| formula | symmetry | system | functional | result |
|---|---|---|---|---|
| KNaNdTaO5 | #129 | electron carriers | r2SCAN + SOC | Seebeck coefficient at 900 K (doping 1e+18 per cm³) -626 μV/K; Seebeck coefficient at 900 K (doping 1e+19 per cm³) -428 μV/K; Seebeck coefficient at 900 K (doping 1e+20 per cm³) -234 μV/K; Seebeck coefficient at 900 K (doping 1e+21 per cm³) -74 μV/K |
| CsTiF4 | #129 | - | r2SCAN+U and HSE06 | electronic permittivity 2.29; ionic permittivity 5.75; refractive index 1.51; birefringence 0.024; reflectance below the gap 0.042; electronic polarisability 7.43 Å³ per formula unit |